The (001) surface of TiMoN2O2 (space group C2/m) (12.6 Å film) was studied in DFT (PBEsol), where its CBM depth below vacuum equals 5.10 eV.